First-principles data

Task: estimate the r²SCAN result for an O atom (bonded to 4 In; 3.18 Å from the defect) at an O vacancy holding two H (charge +2; as one H on metal and a hydroxyl; the missing O was bonded to 2 In and 2 Zn; nearest metals In at 1.9 Å, In at 2.1 Å, Zn at 2.4 Å, Zn at 3.1 Å and Ga at 3.6 Å) in amorphous InGaZnO4 with a low mass density of 5.53 g cm⁻³ (remark: such values missed their lab check; a learned potential made the glass).
Answer: ¹⁷O C_Q 2.09 MHz and η (EFG) 0.39